First-principles data

At the DFT (PBEsol) level, Zr2Fe3Ga (P63/mmc) shows an average DOS within approximately ±0.4 eV of the Fermi level of 0.728 states/eV per atom, a DOS spin polarization near EF of 0.60 % and a maximum local spin moment of 1.583 μB. At the DFT (PBE) level, Ag5SnPbO6 (P312) (-2.25% uniaxial strain along [11-20], other dimensions held) shows an average DOS within approximately ±0.4 eV of the Fermi level of 0.123 states/eV per atom, an E(ε) − E(0) of 3.050 meV/atom and a uniaxial normal stress (compression negative) of -2.939 GPa. At the DFT (PBEsol) level, Mo6NiSe8 (R-3) shows an average DOS within approximately ±0.4 eV of the Fermi level of 0.711 states/eV per atom, a DOS spin polarization near EF of -5.40 % and a maximum local spin moment of 0.140 μB. According to optB88-vdW, Ge2Sb4Se3Te5 (R3m) has an average DOS within approximately ±0.4 eV of the Fermi level of 0.378 states/eV per atom. According to DFT (PBEsol), Mo6TlS8 (R-3) has an average DOS within approximately ±0.4 eV of the Fermi level of 0.546 states/eV per atom. According to DFT-LDA, CrN (I4/mmm) (+1.2% biaxial strain in the (001) plane) (remark: doubtful: the average over energy may be far from the value at the Fermi level itself, and can even change the other way) has an average DOS within approximately ±0.4 eV of the Fermi level of 0.783 states/eV per atom. At the r2SCAN meta-GGA level, Be2CuZnAl2 (Pm) shows an average DOS within approximately ±0.4 eV of the Fermi level of 0.229 states/eV per atom. According to PBE+D3(BJ), VHfSSe3 (P3m1) (spins alternating (10-10) planes) has an average DOS within approximately ±0.4 eV of the Fermi level of 0.504 states/eV per atom and a relative energy vs. FM start of 87.95 meV per V atom. According to DFT (PBE), Ti4NiCu3Al4 (Pm) (+1.5% biaxial strain in the (001) plane) has an average DOS within approximately ±0.4 eV of the Fermi level of 0.840 states/eV per atom, a DOS spin polarization near EF of 3.58 %, a maximum local spin moment of 0.837 μB, an E(ε) − E(0) of 4.977 meV/atom and a mean in-plane normal stress in the tension-positive convention of 3.690 GPa. According to GFN1-xTB (tight binding), TaW3Se8 (Pmm2) (+1.5% biaxial strain in the (010) plane) has an average DOS within approximately ±0.4 eV of the Fermi level of 0.279 states/eV per atom, an E(ε) − E(0) of 4.952 meV/atom and a mean in-plane normal stress in the tension-positive convention of 2.795 GPa. At the DFT-LDA level, Sr3P2As4Cl4 (P3m1) (remark: doubtful) shows an average DOS within approximately ±0.4 eV of the Fermi level of 0.430 states/eV per atom. At the AM05 level, Pt2Ni6GeSi3 (Pm) (remark: doubtful: the average over energy may be far from the value at the Fermi level itself, and can even change the other way) shows an average DOS within approximately ±0.4 eV of the Fermi level of 0.378 states/eV per atom.